At the r²SCAN with HSE06's shift level, non-crystalline indium zinc tin oxide (In0.61Zn0.2Sn0.19O1.495) (remark: a learned potential made the glass) shows a refractive index at a wavelength of 633 nm of 2.130.

At the r²SCAN with HSE06's shift level, non-crystalline silicon-nitrogen (83 at.% Si and 17 at.% N, mass density 2.321 g cm⁻³) (remark: a learned potential made the glass; this method failed a lab check: refractive index) shows a refractive index at a wavelength of 633 nm of 3.884.

At the r²SCAN with HSE06's shift level, non-crystalline Sn0.61Zn0.2Hf0.19Ox (remark: a learned potential made the glass) shows a theoretical E_Tauc of 2.77 eV and a refractive index at a wavelength of 633 nm of 2.059.

At the r²SCAN with HSE06's shift level, non-crystalline La0.47Ta0.33Hf0.14Al0.06Ox (remark: a learned potential made the glass) shows a theoretical E_Tauc of 5.22 eV and a refractive index at a wavelength of 633 nm of 2.048.

At the r²SCAN+rVV10 level, non-crystalline InZrHfOx (In:Zr:Hf = 80:12:8) (remark: a learned potential made the glass) shows a mass per unit volume of 6.916 g/cm³, a Young's modulus of 113 GPa, a mean number of nearest neighbours around a cation of 5.80, a bond length (mean) of 2.153 Å and a formation energy of -2.21 eV/atom.

At the r²SCAN with HSE06's shift level, non-crystalline Al-Si-La-O-N (cation ratio Al:Si:La = 55:30:15, N/(N+O) = 0.26) (remark: a learned potential made the glass) shows a refractive index at a wavelength of 633 nm of 1.819.

At the r2SCAN meta-GGA level, amorphous Ta77Ti17Hf6 oxide (remark: a learned potential made the glass) shows a dielectric constant κ (static) of 19.1.

According to r2SCAN meta-GGA, non-crystalline TaPbOx (Ta:Pb = 80:20) (remark: a learned potential made the glass) has a dielectric constant κ (static) of 21.1.

According to r²SCAN+rVV10, non-crystalline Ge–Sb–Te–Se (15 at.% Ge, 23 at.% Sb, 22 at.% Te and 40 at.% Se) (remark: a learned potential made the glass) has a mass per unit volume of 5.113 g/cm³, a Young's modulus of 19.3 GPa, an average atomic coordination of 2.60, a bond length (mean) of 2.615 Å and a formation energy of -0.122 eV/atom.

At the r²SCAN+rVV10 level, non-crystalline Si-Ca-O-N (cation ratio Si:Ca = 57:43, N/(N+O) = 0.54) (remark: a learned potential made the glass) shows a mass per unit volume of 2.931 g/cm³, a Young's modulus of 114 GPa, a mean number of nearest neighbours around a cation of 4.89, a bond length (mean) of 2.105 Å and a formation energy of -2.15 eV/atom.

According to r2SCAN meta-GGA, non-crystalline Nb0.57Zr0.31Ta0.12Ox (remark: a learned potential made the glass) has a dielectric constant κ (static) of 20.6.

According to r2SCAN meta-GGA, non-crystalline Si:H (39 at.% H, mass density 1.819 g cm⁻³) (remark: a learned potential made the glass) has a dielectric constant κ (static) of 8.96.

At the r²SCAN+rVV10 level, non-crystalline Si–S (29 at.% Si and 71 at.% S) (remark: a learned potential made the glass) shows a mass per unit volume of 1.781 g/cm³, a Young's modulus of 8.94 GPa, an average atomic coordination of 2.58, a bond length (mean) of 2.129 Å and a formation energy of -0.563 eV/atom.

At the r²SCAN with HSE06's shift level, amorphous Si30Ge15Te39Se16 (remark: a learned potential made the glass) shows a refractive index at a wavelength of 1550 nm of 3.076.

According to r²SCAN with HSE06's shift, non-crystalline Ta0.67Hf0.33Ox (remark: a learned potential made the glass) has a theoretical E_Tauc of 4.71 eV and a refractive index at a wavelength of 633 nm of 2.074.

According to r²SCAN+rVV10, non-crystalline silicon-nitrogen (72 at.% Si and 28 at.% N, mass density 2.583 g cm⁻³) (remark: a learned potential made the glass) has a Young's modulus of 155 GPa, an average atomic coordination of 3.72, a bond length (mean) of 2.082 Å, a formation energy of -0.317 eV/atom and a scalar pressure of 0.51 GPa.

According to r²SCAN+rVV10, non-crystalline Ga0.63Zn0.32Sn0.05Ox (remark: a learned potential made the glass) has a mass per unit volume of 5.315 g/cm³, a Young's modulus of 101 GPa, a mean number of nearest neighbours around a cation of 4.49, a bond length (mean) of 1.929 Å and a formation energy of -1.86 eV/atom.

According to r2SCAN meta-GGA, non-crystalline Al0.38Hf0.3La0.19Mg0.13Ox (remark: a learned potential made the glass) has a dielectric constant κ (static) of 15.3.

According to r2SCAN meta-GGA, amorphous In78Zn15Zr7 oxide (remark: a learned potential made the glass) has a dielectric constant κ (static) of 17.0.

At the r2SCAN meta-GGA level, non-crystalline In0.39Si0.26Sn0.26Ga0.09Ox (remark: a learned potential made the glass) shows a dielectric constant κ (static) of 11.7.

According to r²SCAN+rVV10, non-crystalline HfAlOx (Hf:Al = 87:13) (remark: a learned potential made the glass) has a mass per unit volume of 8.880 g/cm³, a Young's modulus of 153 GPa, a mean number of nearest neighbours around a cation of 6.21, a bond length (mean) of 2.080 Å and a formation energy of -3.67 eV/atom.

According to r²SCAN with HSE06's shift, non-crystalline Al0.62Si0.2Ti0.18Ox (remark: a learned potential made the glass) has a theoretical E_Tauc of 4.44 eV and a refractive index at a wavelength of 633 nm of 1.779.

According to HSE06 hybrid DFT, amorphous Ge18S82 (remark: a learned potential made the glass) has a theoretical band gap excluding tail states of 3.22 eV.

At the HSE06 hybrid DFT level, non-crystalline AlLaOx (Al:La = 50:50) (remark: a learned potential made the glass) shows a theoretical Eg including tail states of 5.06 eV.